At the r2SCAN meta-GGA level, SrIr2Al5 [Immm] shows a ΔEf of -0.74 eV per atom. At the r2SCAN+rVV10 level, Bi6MnSe10 [R-3m] shows a Bader partial charge averaged over Bi sites of 1.10 e, a Bader partial charge averaged over Mn sites of 1.18 e and a Bader partial charge averaged over Se sites of -0.78 e. At the r2SCAN meta-GGA level, Sc2Zn17 [R-3m] shows a L* of 80, an a* coordinate in CIELAB color space of 1, a CIELAB b* of -5 and a C* of 5. According to r2SCAN meta-GGA, Ag3TaI2F6 [C2/m] has a F 2p electron count per atom (filled states) of 5.5 and an occupied F 2p band center relative to the valence band maximum of -4.83 eV. According to r2SCAN meta-GGA, full-Heusler Fe2ZrSi has a ΔEf of -0.27 eV per atom. At the r2SCAN+rVV10 level, Sb5O7F [C2/m] shows a Vzz(F) of 9.02 ×10²¹ V/m² and an asymmetry parameter of the electric field gradient at F of 0.07. At the r2SCAN+rVV10 level, Cs2TaCl6 [Fm-3m] shows an electron DOS mass mde of 3.8 m₀, an effective density of states in the conduction band at 300 K of 1.8e+20 cm^-3, a spacing of the two lowest conduction bands in the spin channel of the CBM of 0.00 eV, an absolute energy difference between the majority- and minority-spin conduction band edges of 0.39 eV, a hole effective mass of 8.3 m₀ and a mh* (DOS) of 10 m₀. According to r2SCAN meta-GGA, FeCuSb [P4/nmm] has an absolute value of the spin moment μS at the Fe site (SOC included) of 2.81 μ_B and a net spin magnetisation including spin-orbit coupling of 2.60 μB per formula unit. According to r2SCAN meta-GGA, MgAl2O4 spinel [Fd-3m] has a Vzz(Mg) of 0.00 ×10²¹ V/m², a Vzz(Al) of -0.90 ×10²¹ V/m², an asymmetry parameter of the electric field gradient at Al of 0.00, a magnitude of CQ(Al) of 3.20 MHz, a position of the highest-frequency peak in the aluminum NQR spectrum of 0.961 MHz and a Vzz(O) of -1.64 ×10²¹ V/m². According to r2SCAN meta-GGA, MgCoNiAl [F-43m] has a Bader partial charge averaged over Mg sites of 1.59 e, a Bader partial charge averaged over Co sites of -1.43 e, a Bader partial charge averaged over Ni sites of -1.62 e and a Bader partial charge averaged over Al sites of 1.46 e. At the r2SCAN+U level, Ag2NiF6 [P4_2/mnm] shows a Bader partial charge averaged over Ag sites of 1.28 e, a Bader partial charge averaged over Ni sites of 1.55 e and a Bader partial charge averaged over F sites of -0.68 e. According to r2SCAN meta-GGA, Rb3(B12H12)I [R-3m] has an electron effective mass in the ab plane of 0.40 m₀ and a me* along c of 0.51 m₀.